Calculated properties

Q: What does r2SCAN+U give for Cs3MoO4 (Pnma)?
A: The max. atomic moment is 0.41 μB, the saturation magnetisation μ_0M_s is 0.00 T and the energy of the lowest non-ferromagnetic order relative to the ferromagnetic state is -1 meV per magnetic atom.